Si dangling bond (backed by three Si) near the interface of HfO2/nitrided SiO2 on Si(001), at a depth of 1.1 Å in Si, measured from interface 1 between its upper (001) face and SiO2
functional: HSE06
remark: one site in one model; this method failed its lab check
energy of the 0/-1 charge transition level above the valence-band maximum of silicon: 0.72 eV
CTL (0/-1) depth below the Si CBM: 0.40 eV
Fermi level above the amorphous SiO2 VBM at which charge states 0 and -1 have equal formation energy: 4.48 eV
energy from the 0/-1 transition level up to the amorphous SiO2 CBM: 2.99 eV
Fermi level above the amorphous HfO2 VBM at which charge states 0 and -1 have equal formation energy: 3.79 eV
energy from the 0/-1 transition level up to the amorphous HfO2 CBM: 1.77 eV

Si dangling bond back-bonded to three Si atoms near the nitrided SiO2/Si(001) interface, d_int = 1.4 Å (in Si, from interface #1)
functional: TASK
remark: one site in one model; one charge is only metastable; the same calculation in HSE06 failed its lab check
energy of the +1/0 charge transition level above the valence-band maximum of silicon: -0.47 eV

nitrogen vacancy with added oxygen near the interface between Si3N4 and (001) silicon, d_int = 0.1 Å (in Si, from interface #1)
functional: HSE06
remark: one site in one model; this method missed its lab check
energy of the +1/0 charge transition level above the valence-band maximum of silicon: 0.56 eV

nitrogen vacancy (V_N) in the vicinity of the Si4O5N2/Si(001) interface, d = 3.7 Å from interface 2 into a-Si4O5N2, local coordination 3 × Si
functional: r2SCAN
remark: one site in one model; one charge is only metastable; the defect moves or rebonds away from this site; the same calculation in HSE06 missed its lab check
energy of the +1/0 charge transition level above the valence-band maximum of silicon: 1.55 eV
energy of the +1/-1 charge transition level above the valence-band maximum of silicon: 1.10 eV

a Si vacancy near the interface of HfO2 on Si(001), 1.7 Å into the Si from interface 1, the upper (001) face of Si against HfO2, at a site bonded to 4 Si
functional: HSE06
remark: one site in one model; one charge is only metastable; includes a wider rearrangement of the stack; not converged with the cell's size; this method missed its lab check
energy of the +1/0 charge transition level above the valence-band maximum of silicon: 1.32 eV
CTL (+1/0) depth below the Si CBM: -0.20 eV
Fermi level above the amorphous HfO2 VBM at which charge states +1 and 0 have equal formation energy: 3.51 eV
energy from the +1/0 transition level up to the amorphous HfO2 CBM: 2.04 eV